Calculated properties

Gd–Ti co-doped polar o-phase HfO2 (Pca2_1) with Gd on 6.25% and Ti on 3.12% of cation sites, compensated by vacancies on 1.56% of O sites, zero external stress, one Hf29Gd2TiO63 SQS supercell, one domain, index 1 for the long axis and 3 for the polar axis, pointing along P relative to fluorite / PBEsol (remark: not checked against measurements) / elastic constant C44 81 GPa / elastic constant C55 77 GPa / elastic constant C66 116 GPa
polar orthorhombic (Pca21) ZrO2 with Y on 6.25% of the cation sites, Si on 3.12% of the cation sites and compensating vacancies on 1.56% of the O sites, stress-free, one quasi-random Zr29Y2SiO63 cell, single domain, axis 1 the long one and 3 along the polarization as counted from fluorite / LDA (remark: not checked against measurements) / elastic constant C44 69 GPa / elastic constant C55 67 GPa / elastic constant C66 105 GPa